Simulation summary

r²SCAN run on baddeleyite-type TaNO, substitutional Lu impurity at the Ta site (Lu_{Ta}), with 6.25% lutetium finished: calculated widest gap near the Fermi level = 1.844 eV, calculated gap between filled and empty levels = 0.000 eV; vs lab value: undoped TaNO (P21/c): band gap 2.5 eV (approximate value)
PBEsol run on tetragonal HoBi2O4Cl in P4/mmm, tetragonal, substitutional Ca impurity at the Ho site (Ca_{Ho}), 1/4 substitution (remark: doubtful) finished: calculated widest gap near the Fermi level = 0.409 eV
HSE06 run on Ca2BiSbO6 in R3, neutral Bi interstitial, 40-atom cell finished: calculated widest gap near the Fermi level = 1.299 eV, calculated gap between filled and empty levels = 0.000 eV
PBEsol+D3(BJ) run on rhombohedral Mg2Zn3Se4Te in R3m, rhombohedral, neutral Mg-site vacancy (V_{Mg}) (next to 1 Se and 3 Te), supercell of 40 atoms (remark: doubtful) finished: calculated widest gap near the Fermi level = 0.616 eV